Simulation summary

r2SCAN+rVV10 gives the SrNbO₃(001)/wz-Al₀.₆₇Sc₀.₃₃N(0001)/SrNbO₃(001) heterostructure in short circuit with SrO electrode termination at both interfaces (8 cation planes thick, ordered alloy with zigzag chains of the rarer cation, cubic perovskite SrNbO3 strained to fit the film, abrupt single-domain model, at the interface that the polarization points toward) (remark: not checked against measurements; an electrode reconstructed) a surface density of contacts between the film's Al and the electrode's O of 4.8 per nm², a min. contact length (film Al to electrode O) of 1.79 Å, an avg. contact length, film Al to electrode O of 1.79 Å, a surface density of contacts between the film's Sc and the electrode's O of 1.2 per nm², a min. contact length (film Sc to electrode O) of 1.96 Å and an avg. contact length, film Sc to electrode O of 1.96 Å.

r2SCAN+rVV10 gives the SrMoO₃(001)/wz-AlN(0001)/SrMoO₃(001) heterostructure in short circuit with MoO₂ electrode termination at both interfaces (8 cation planes thick, cubic perovskite SrMoO3 strained to fit the film, single domain, at the interface that the polarization points away from) (remark: not checked against measurements; an electrode reconstructed; an interface reacted) a surface density of contacts between the film's Al and the electrode's O of 4.0 per nm², a min. contact length (film Al to electrode O) of 1.80 Å, an avg. contact length, film Al to electrode O of 1.82 Å, a surface density of contacts between the film's N and the electrode's Mo of 10.7 per nm², a min. contact length (film N to electrode Mo) of 1.88 Å and an avg. contact length, film N to electrode Mo of 2.08 Å.